First-principles data

With DFT-r2SCAN, we obtain for an additional Br atom in a-Ta2N (in one cell, at the most stable site, with nearby atoms Ta 2.61, Ta 2.63, Ta 2.71, Ta 2.75, Ta 2.76, N 2.89 Å away) (remark: a most stable site has a host atom moved to another place, and a lower one may have been missed; a learned potential made the glass) a Bader charge of Br of -0.78 e, a rough partial volume of Br of 17.6 Å³ and a largest displacement of a host atom (one of N) of 4.24 Å.